Computed values

Task: estimate the transition-state theory on r2SCAN+rVV10 result for one CH4 molecule in amorphous hydrogenated silicon with 10 at.% hydrogen content (simulated as H12Si108) (diffusion bottleneck of a single cell, 11-atom Si ring, center 2.05 Å from the nearest atom of the guest-free host, shortest contact d(H–Si) = 1.78 Å) (remark: not checked against measurements; a learned potential made the glass; bonds of the glass change; a lower path may be missing; uncertain by an order of magnitude or more; a real film may be far more permeable).
Answer: log₁₀ gas permeability in mol·m/(m²·s·Pa), that cell, dilute limit, 25 °C -101.0, log₁₀ gas permeability in mol·m/(m²·s·Pa), that cell, dilute limit, 200 °C -69.4 and log₁₀ gas permeability in mol·m/(m²·s·Pa), that cell, dilute limit, 400 °C -53.4

Q: What does r2SCAN+rVV10 give for the band of the umbrella of CH3 bonded to Si (3 modes per cell) at the reacting site after the step O-H* + SiMe3(NMe2) → O-SiMe3* + HNMe2 on SiO2 (amorphous, dried, strained and exposed Si sites, 1.4 free OH/nm²) (1.5 nm² per periodic cell) (remark: such values missed their lab check in r2SCAN+rVV10; one small patch, and a learned potential made the glass; the product may have lower forms)?
A: The minimum harmonic wavenumber among the band's modes is 1262 cm^-1 and the ν̃_harm of the band's highest-wavenumber component is 1275 cm^-1.

Q: What does LAK give for cubic GaPtLi2 [F-43m] (remark: not checked against measurements)?
A: The ρ₀λ product (constant mean free path approximation) is 8.59 ×10⁻¹⁶ Ω m².

Q: What does harmonic transition-state theory on r2SCAN+rVV10//rev-vdW-DF2 give for the decomposition of adsorbed SiCl2N(C(CH3)(NCH3))(CH3) to adsorbed SiClN(C(CH3)(NCH3))(CH3) and an adsorbed chlorine atom on the silicon-terminated (011) surface of IrSi (indexed with b < a < c) (remark: the same calculation in rev-vdW-DF2 missed its lab check on barriers)?
A: The base-10 logarithm of the forward reaction rate constant in s⁻¹ at 200 °C is 11.7, the base-10 logarithm of the forward reaction rate constant in s⁻¹ at 300 °C is 11.8, the base-10 logarithm of the forward reaction rate constant in s⁻¹ at 400 °C is 11.9 and the log10 of the reverse reaction rate per site in s⁻¹ at unit coverages and 300 °C is 4.4.

Task: estimate the HSE06 result for the He interstitial (He_i) in 2H-aluminum nitride (ground-state configuration along the migration path) (remark: not checked against measurements).
Answer: algebraically smallest eigenvalue of P_ij, the elastic dipole tensor, in the 0 charge state (positive if the crystal expands) 3.5 eV, median of the three elastic dipole tensor eigenvalues for the defect with charge 0 (positive when the crystal tends to expand) 4.4 eV and largest eigenvalue of the defect force-dipole tensor at charge 0 (positive when the defect expands the lattice) 4.4 eV

Q: What does ωB97M-V//ωB97X-D3(BJ) give for the gas-phase dissociative ionization e⁻ + tmeda → CH3NCH2CH2N(CH3)2 + CH3⁺ + 2 e⁻ (parent molecule: tetramethylethylenediamine)?
A: The thermodynamic energy threshold E_thr at 0 K is 12.99 eV.

Q: What does LDA give for TiO2:La (rutile, 2 La_Ti + 1 V_O in 8 f.u.) (lowest-energy ordering identified, epitaxial (110) film strained biaxially by +2%, P1, parent rutile axes with a ≤ b) (remark: not checked against measurements; the rutile cell is partly reconstructed; for one orientation of the dopants)?
A: The cell length a is 4.928 Å, the unit cell parameter b is 4.989 Å, the lattice parameter c is 3.122 Å, the volume per f.u. is 37.67 Å3 and the maximum absolute deviation of the lattice angles α, β, γ from 90° is 9.5 degrees.

Task: estimate the harmonic transition-state theory on r2SCAN+rVV10//rev-vdW-DF2 result for Al(N(CH3)2)F* → Al(N(CH3)2)* + F* on the Al-terminated γ-TiAl(110) surface (remark: the same calculation in rev-vdW-DF2 missed its lab check on barriers; the slab's lower magnetic state isn't used).
Answer: base-10 logarithm of the forward reaction rate constant in s⁻¹ at 200 °C 1.2, base-10 logarithm of the forward reaction rate constant in s⁻¹ at 300 °C 3.2, base-10 logarithm of the forward reaction rate constant in s⁻¹ at 400 °C 4.5 and log10 of the reverse reaction rate per site in s⁻¹ at unit coverages and 300 °C 11.1

Q: What does r2SCAN give for an In atom (bonded to 6 O; 3.33 Å from the defect) at an O vacancy holding one H (charge -1; as H on metal; the missing O was bonded to 2 Ga and 1 Zn; nearest metals Zn at 1.5 Å, Ga at 1.7 Å, Ga at 2.1 Å, In at 3.3 Å and In at 3.8 Å) in amorphous InGaZnO4 with a low mass density of 5.24 g cm⁻³ (remark: such values missed their lab check, which had only other elements; a learned potential made the glass; metals trap two of the electrons, and in HSE06 such forms are almost never as stable as charge +1)?
A: The QCC C_Q for In-115 is -278 MHz and the quadrupolar asymmetry is 0.44.

Task: estimate the r2SCAN+rVV10 with HSE06 band edges result for Mo substituting for Al (Mo_Al) in zinc-blende aluminum antimonide (remark: spin-orbit coupling matters here, and is left out; less sure for a partly filled d or f shell).
Answer: (1+/0) defect level above the top of the valence band 0.82 eV, donor ionization energy (1+/0) 0.94 eV, (0/2−) defect level above the top of the valence band 1.31 eV and (0/2−) defect level below the bottom of the conduction band 0.45 eV

Q: What does PBE0-D3(BJ) give for gaseous ZnH(NEtMe)?
A: The central-atom-to-ligand Zn-H distance is 1.503 Å, the central-atom-to-ligand Zn-N distance is 1.807 Å, the central Zn atomic charge from intrinsic atomic orbitals is 1.17 e and the atoms-in-molecules (AIM) charge of the central Zn atom is 0.87 e.

Q: What does ωB97M-V//ωB97X-D3(BJ) give for the gas-phase dissociation AlMe2(OiPr) → AlMe2 + OiPr (remark: not checked against measurements)?
A: The bond dissociation energy at 0 K is 5.13 eV.